Relaxed structures from a DFT study of In on Zn's site next to a vacancy of Zn in ZnSe (F-43m)

They can include metastable forms, forms that only their symmetry keeps from distorting, and reference structures, such as a clean host or a free molecule. Many lattices were held, and may come from another functional. Learned potentials proposed many of the starting structures, and made any amorphous part.

A supercell with the defect (1 In, 108 Se and 106 Zn atoms, charge -1), relaxed in r2SCAN:
215
Lattice="0 16.9995 0 -16.9995 0 0 0 0 16.9995" pbc="T T T"
Zn -2.856 2.86 0.017
Zn -5.675 5.671 -0.002
Se -9.918 1.411 1.412
Se -4.258 1.419 1.415
Se -12.739 4.263 1.421
Se -7.085 4.251 1.415
Se -1.415 4.258 1.415
Se -15.582 7.083 1.413
Se -9.912 7.087 1.417
Se -4.25 7.084 1.415
Se -12.746 9.917 1.413
Se -7.085 9.915 1.417
Se -1.416 9.916 1.416
Se -15.573 12.748 1.407
Se -4.259 12.741 1.42
Se -9.917 12.751 1.414
Se -12.745 15.585 1.389
Se -7.087 15.581 1.413
Se -15.502 1.495 1.464
Se -1.479 15.522 1.478
Zn -8.51 0.003 2.825
Zn -11.322 2.837 2.82
Zn -5.678 2.841 2.84
Zn -14.158 5.669 2.828
Zn -8.501 5.667 2.832
Zn -2.837 5.671 2.837
Zn -16.994 8.499 2.829
Zn -11.333 8.501 2.83
Zn -5.67 8.499 2.831
Zn -14.157 11.335 2.83
Zn -8.505 11.337 2.827
Zn -2.835 11.326 2.835
Zn -11.346 14.178 2.812
Zn -5.678 14.165 2.832
Zn -14.119 16.968 2.847
Zn -2.868 0.032 2.868
Zn -0.017 2.86 2.856
Zn -16.963 14.123 2.863
Se -4.25 4.25 4.249
Se -1.415 7.084 4.25
Se -15.581 9.918 4.249
Se -9.916 9.917 4.25
Se -12.746 12.755 4.245
Se -9.919 15.581 4.247
Se -12.738 1.421 4.254
Se -7.085 1.415 4.251
Se -1.415 1.419 4.258
Se -15.577 4.257 4.257
Se -9.913 4.251 4.252
Se -12.748 7.085 4.252
Se -7.082 7.083 4.251
Se -4.251 9.915 4.251
Se -7.085 12.749 4.25
Se -1.421 12.74 4.259
Se -15.579 15.583 4.253
Se -4.258 15.578 4.258
Zn -16.991 0 5.682
Zn -5.676 0.001 5.676
Zn -14.159 2.828 5.677
Zn -8.504 2.83 5.672
Zn -2.84 2.841 5.678
Zn -11.337 5.659 5.67
Zn -5.668 5.663 5.668
Zn 0.002 5.671 5.675
Zn -14.164 8.501 5.67
Zn -8.503 8.499 5.67
Zn -2.832 8.499 5.67
Zn -16.994 11.329 5.677
Zn -11.335 11.338 5.666
Zn -5.666 11.336 5.666
Zn -14.153 14.163 5.678
Zn -8.504 14.169 5.668
Zn -2.832 14.165 5.678
Zn -11.33 16.997 5.676
Se -15.578 1.416 7.091
Se -9.918 1.419 7.09
Se -4.251 1.415 7.085
Se -12.747 4.247 7.089
Se -7.084 4.25 7.083
Se -1.415 4.25 7.085
Se -15.578 7.084 7.086
Se -9.916 7.081 7.083
Se -4.251 7.083 7.082
Se -12.748 9.917 7.082
Se -7.082 9.917 7.082
Se -1.417 9.915 7.085
Se -9.915 12.749 7.082
Se -4.25 12.749 7.085
Se -15.583 12.752 7.086
Se -12.749 15.585 7.089
Se -7.088 15.582 7.087
Se -1.413 15.581 7.087
Zn -14.163 -0.001 8.537
Zn -2.825 0.003 8.51
Zn -16.996 2.833 8.516
Zn -11.352 2.814 8.527
Zn -5.672 2.83 8.504
Zn -14.17 5.655 8.511
Zn -8.507 5.662 8.507
Zn -2.832 5.667 8.501
Zn -16.994 8.501 8.503
Zn -11.332 8.497 8.504
Zn -5.67 8.499 8.503
Zn -14.16 11.339 8.507
Zn -8.502 11.331 8.502
Zn -2.827 11.337 8.505
Zn -16.981 14.185 8.524
Zn -11.331 14.166 8.512
Zn -5.668 14.169 8.504
Zn -8.514 16.993 8.514
Se -12.751 1.411 9.94
Se -7.09 1.419 9.918
Se -1.412 1.411 9.918
Se -15.574 4.243 9.923
Se -9.918 4.247 9.918
Se -4.252 4.251 9.913
Se -12.747 7.079 9.918
Se -7.083 7.081 9.916
Se -1.417 7.087 9.911
Se -15.581 9.915 9.914
Se -9.916 9.915 9.915
Se -4.25 9.917 9.916
Se -7.082 12.749 9.915
Se -12.751 12.75 9.915
Se -1.414 12.751 9.917
Se -15.579 15.584 9.939
Se -9.923 15.587 9.923
Se -4.247 15.582 9.919
Zn -2.82 2.837 11.322
Zn -11.35 5.643 11.349
Zn -16.994 5.663 11.321
Zn -5.67 5.659 11.337
Zn -14.163 8.498 11.334
Zn -8.504 8.497 11.332
Zn -2.83 8.501 11.333
Zn -16.983 11.345 11.339
Zn -11.332 11.348 11.332
Zn -5.666 11.338 11.335
Zn -8.512 14.166 11.331
Zn -2.813 14.179 11.346
Zn -5.677 16.997 11.33
Zn -16.925 0.083 11.388
Zn -14.23 2.763 11.402
Zn -8.527 2.814 11.353
Zn -14.078 14.233 11.389
Zn -11.402 16.923 11.402
Se -4.254 1.421 12.738
Se -7.089 4.247 12.747
Se -1.422 4.263 12.739
Se -15.58 7.08 12.748
Se -9.918 7.079 12.747
Se -4.252 7.085 12.747
Se -12.747 9.918 12.747
Se -7.083 9.917 12.748
Se -1.413 9.917 12.746
Se -15.568 12.755 12.732
Se -4.245 12.755 12.745
Se -7.09 15.586 12.749
Se -1.389 15.585 12.745
Se -15.493 1.326 12.837
Se -9.94 1.411 12.751
Se -12.751 4.227 12.751
Se -9.915 12.75 12.751
Se -12.836 15.663 12.836
Zn -16.893 2.828 14.022
Zn -11.389 14.233 14.078
Zn -2.847 16.968 14.119
Zn -8.537 -0.001 14.163
Zn -11.402 2.763 14.23
Zn -5.677 2.828 14.159
Zn -14.158 5.642 14.158
Zn -8.511 5.655 14.17
Zn -2.828 5.669 14.157
Zn -16.991 8.499 14.163
Zn -11.334 8.498 14.163
Zn -5.67 8.501 14.164
Zn -8.507 11.339 14.16
Zn -2.83 11.335 14.157
Zn -14.162 11.354 14.162
Zn -16.948 14.181 14.185
Zn -5.678 14.163 14.153
Se -15.401 15.595 15.401
Se -12.838 1.325 15.493
Se -1.464 1.495 15.502
Se -7.091 1.416 15.578
Se -15.578 4.237 15.578
Se -9.923 4.243 15.574
Se -4.257 4.257 15.577
Se -12.748 7.08 15.58
Se -7.086 7.084 15.578
Se -1.413 7.083 15.582
Se -15.578 9.919 15.578
Se -9.914 9.915 15.581
Se -4.249 9.918 15.58
Se -1.407 12.748 15.573
Se -12.732 12.755 15.568
Se -7.086 12.752 15.583
Se -9.939 15.584 15.579
Se -4.254 15.583 15.578
Zn -11.388 0.083 16.925
Zn -14.022 2.829 16.893
Zn -14.185 14.181 16.948
In -16.918 16.938 16.919
Zn -5.682 0 16.99
Zn -8.516 2.833 16.996
Zn -16.978 5.657 16.978
Zn -11.321 5.663 16.994
Zn -14.163 8.499 16.991
Zn -8.503 8.501 16.994
Zn -2.829 8.499 16.994
Zn -16.995 11.329 16.995
Zn -11.339 11.345 16.983
Zn -5.677 11.329 16.994
Zn -2.863 14.123 16.963
Zn -8.523 14.185 16.981
